Computed values

At the PBEsol level, rhombohedral ZnGeN2 (R3m) (P = 12 GPa) shows a lattice constant a of 3.116 Å, a c-axis lattice parameter of 15.44 Å, a mass density of 6.373 g/cm³ and a mean distance to the closest neighbouring atom of 1.841 Å.
According to PBEsol, monoclinic CuAlAs2P2 (C2) (-0.5% (001) biaxial strain) has a lattice constant a of 10.15 Å, a lattice parameter b of 4.144 Å, a c-axis lattice parameter of 6.968 Å, a mass density of 4.536 g/cm³, a mean distance to the closest neighbouring atom of 2.326 Å and a minimum first-shell coordination distance d_min of As of 2.331 Å.
At the LDA level, 33R-SiC (-3% uniaxial strain parallel to [1-100]) (remark: doubtful) shows a strain energy per atom of 14.08 meV atom⁻¹.
At the PBE level, cubic KLaHf2O6 (Fm-3m) shows a volume of 14.1 Å3/atom.